Within r2SCAN molecular dynamics, one impact of a neutral 25 eV Ar atom on dimerized Si(100) (2×1) with a single F chemisorbed on every dimer atom (incident along the normal, aimed at a point 0.1 Å from the middle of the widest gap between the top atoms, on a line that passes 1.89 Å from Si 1.2 Å below the top and 0.15 Å from Si 2.5 Å below the top, slab at 0 K, depths below the host's highest atom, negative above it) (remark: one trajectory, not a mean) is found to have an Ek(projectile) at t = 37.6 fs of 16.37 eV, an Ek(projectile) at t = 46 fs of 5.56 eV, an Ek(projectile) at t = 130.5 fs of 0.08 eV, an Ek(projectile) at t = 256.5 fs of 0.15 eV, an Ek(projectile) at t = 424.5 fs of 0.02 eV and an Ek(projectile) at t = 550.5 fs of 0.00 eV.
Within r2SCAN molecular dynamics, one impact of a neutral 25 eV F atom on clean W(110) (normal incidence, impact parameters 0.87 Å to top-layer W and 0.84 Å to W at depth 2.1 Å, slab at 0 K, depth measured from the topmost host atom, positive inward) (remark: one trajectory, not a mean) is found to have an Ek(projectile) at t = 0.5 fs of 26.97 eV, an Ek(projectile) at t = 4.3 fs of 28.29 eV, an Ek(projectile) at t = 8 fs of 29.22 eV, an Ek(projectile) at t = 11.8 fs of 20.71 eV, an Ek(projectile) at t = 13.8 fs of 11.58 eV and an Ek(projectile) at t = 17 fs of 18.30 eV.